Calculated properties

When In$_2$PbS$_4$ [Pnma] is calculated with r²SCAN's bands fitted to HSE06's (with spin-orbit coupling), the HSE06+SOC band gap of the bands used is 2.01 eV. When delafossite GaCuO$_2$ is calculated with r²SCAN's bands fitted to HSE06's (with spin-orbit coupling), the HSE06+SOC band gap of the bands used is 2.41 eV. When TiGeO$_4$ [Cmmm] is calculated with r²SCAN's bands fitted to HSE06's (with spin-orbit coupling), the HSE06+SOC band gap of the bands used is 2.90 eV. When In$_2$TeS$_2$ [I4$_1$md] is calculated with r²SCAN's bands fitted to HSE06's (with spin-orbit coupling), the HSE06+SOC band gap of the bands used is 2.38 eV. When Ga$_2$Cu$_2$SeS$_3$ [C2] is calculated with r²SCAN's bands fitted to HSE06's (with spin-orbit coupling), the HSE06+SOC band gap of the bands used is 1.93 eV. We ran r²SCAN's bands fitted to HSE06's (with spin-orbit coupling) on In$_2$ZnS$_4$ [R3m] and found that its HSE06+SOC band gap of the bands used is 1.07 eV. We ran r²SCAN's bands fitted to HSE06's (with spin-orbit coupling) on GaMg$_2$CuSe$_4$ [I$\bar{4}$2m] and found that its HSE06+SOC band gap of the bands used is 2.17 eV. When GaInZnO$_4$ [R3m] is calculated with r²SCAN's bands fitted to HSE06's (with spin-orbit coupling), the HSE06+SOC band gap of the bands used is 2.98 eV.